Simulation summary

Q: What does DD-r2SCAN give for a Cr dopant on a Hf site in monoclinic HfO₂ (spin magnetic moments of 1 and 2 μB in charge states +1 and 0, respectively) (remark: such values missed their lab check)?
A: The effective phonon energy (charge +1, along the +1/0 configuration coordinate) is 29 meV, the relaxation energy (charge 0, from the geometry of charge +1) is 1.30 eV, the Huang Rhys factor (charge 0, from the geometry of charge +1) is 39, the effective phonon energy (charge 0, along the +1/0 configuration coordinate) is 29 meV and the emission width at 0 K (electron capture at charge +1) is 0.56 eV.